First-principles data

According to r²SCAN+rVV10, Cu2CdSnTe4 (space group I-42m) has a total magnetic moment per atom of 0.00 Bohr magnetons per atom.
According to r²SCAN+rVV10, Sr2OCl2 (space group Ibam) has a total magnetic moment per atom of 0.00 Bohr magnetons per atom.
At the r2SCAN level, V3Si2O8 (space group Cmce) shows a total magnetic moment per atom of 0.00 Bohr magnetons per atom.
At the r2SCAN level, ErNi2Ge2 (space group I4/mmm) (remark: 4f moments left out) shows a total magnetic moment per atom of 0.00 Bohr magnetons per atom.
At the r2SCAN level, Al11ZnTi4 (space group P4mm) shows a total magnetic moment per atom of 0.00 Bohr magnetons per atom.
At the r²SCAN+rVV10 level, CdBaSb2 (space group Pnma) shows a total magnetic moment per atom of 0.00 Bohr magnetons per atom.
According to r2SCAN, MgCu2SiSe2S2 (space group C2) has a total magnetic moment per atom of 0.00 Bohr magnetons per atom.
According to r²SCAN+rVV10, In3Zr10Sb3 (space group P-62m) has a total magnetic moment per atom of 0.00 Bohr magnetons per atom.
At the r2SCAN level, B2 RuGa (space group Pm-3m) shows a total magnetic moment per atom of 0.00 Bohr magnetons per atom.
According to r2SCAN, Sc4TiCo5 (space group P4/mmm) has a total magnetic moment per atom of 0.17 Bohr magnetons per atom.
According to r2SCAN, Be35SnC36N72 (space group I-42m) has a total magnetic moment per atom of 0.00 Bohr magnetons per atom.
According to r²SCAN+rVV10, Ba2SiTe4 (space group P21/m) has a total magnetic moment per atom of 0.00 Bohr magnetons per atom.
According to r2SCAN, NiLi2O3 (space group C2/m) has a total magnetic moment per atom of 0.00 Bohr magnetons per atom.
According to r²SCAN+rVV10, SnSeS (space group P21/c) has a total magnetic moment per atom of 0.00 Bohr magnetons per atom.
At the r2SCAN level, ThOs2SiC (space group Cmcm) shows a total magnetic moment per atom of 0.00 Bohr magnetons per atom.
According to r2SCAN, Ga3Zr3C5 (space group P63/mmc) has a total magnetic moment per atom of 0.00 Bohr magnetons per atom.
According to r²SCAN+rVV10, SnThSe (space group P4/nmm) has a total magnetic moment per atom of 0.00 Bohr magnetons per atom.
At the r2SCAN level, Ni2Ca3O7 (space group Cmc21) shows a total magnetic moment per atom of 0.00 Bohr magnetons per atom.
According to r²SCAN+rVV10, TaBa2N3 (space group C2/c) has a total magnetic moment per atom of 0.00 Bohr magnetons per atom.
According to r²SCAN+rVV10, Sn2Cu2Nd (space group C2/m) (remark: 4f moments left out) has a total magnetic moment per atom of 0.00 Bohr magnetons per atom.
At the r2SCAN level, Al2In4Sr3 (space group Cm) shows a total magnetic moment per atom of 0.00 Bohr magnetons per atom.
According to r²SCAN+rVV10, TlCsSe (space group P4/nmm) has a total magnetic moment per atom of 0.00 Bohr magnetons per atom.
According to r2SCAN, CaGeP2O8 (space group C2/c) has a total magnetic moment per atom of 0.00 Bohr magnetons per atom.
At the r2SCAN level, Dy2MgSi2 (space group P4/mbm) (remark: 4f moments left out) shows a total magnetic moment per atom of 0.00 Bohr magnetons per atom.
At the HSE06 level, GaInMgO4 (space group P4122) shows a total magnetic moment per atom of 0.00 Bohr magnetons per atom.
According to r2SCAN, eta-Ti3N2 (space group R-3m) has a total magnetic moment per atom of 0.00 Bohr magnetons per atom.
According to r²SCAN+rVV10, Pd2SrAs2 (space group I4/mmm) has a total magnetic moment per atom of 0.00 Bohr magnetons per atom.
At the r2SCAN level, TlAg2GaSe4 (space group I-4) shows a total magnetic moment per atom of 0.00 Bohr magnetons per atom.
At the r²SCAN+U level, Fe2TeO6 (space group P42/mnm) shows a total magnetic moment per atom of 0.00 Bohr magnetons per atom.
At the r²SCAN+rVV10 level, Sn8Zn4Cd3FeSb16 (space group I-4) shows a total magnetic moment per atom of 0.00 Bohr magnetons per atom.
According to r2SCAN, CuCaSi2 (space group P21/m) has a total magnetic moment per atom of 0.00 Bohr magnetons per atom.
At the r²SCANh level, Al11GaAg12Se12S12 (space group P1) shows a total magnetic moment per atom of 0.00 Bohr magnetons per atom.